Simulation summary

Task: estimate the PET-OMAD-S (machine-learned potential) result for Ti4B3C in Pm.
Answer: lowest optical phonon at the zone centre (negative if imaginary) 260.4 cm⁻¹

Task: estimate the DFT (PBE) result for chromatite (calcium chromate) (+1.5% biaxial strain in the (001) plane) (remark: without LO-TO splitting).
Answer: highest zone-center phonon 908 cm-1